Computed values

With HSE06, we obtain for Zn₂Ti₃O₈ (P6₃mc, No. 186) an electronic permittivity of 4.67, a refractive index of 2.16, a birefringence of 0.335, a reflectance below the gap of 0.135 and an electronic polarisability of 18.6 Å³ per formula unit. With r2SCAN and PBEsol+U, we obtain for La₂TiVS₆ (P2₁/c, No. 14) an electronic permittivity of 13.5, an ionic permittivity of 26.8, a refractive index of 3.67, a birefringence of 0.246, a reflectance below the gap of 0.327 and an electronic polarisability of 40.7 Å³ per formula unit.